crystal  case  functional  electron affinity (EA) [eV]
BiSbTe3  isolated sheet, -0.75% in-plane uniaxial strain perpendicular to the shortest lattice vector  TPSS  4.23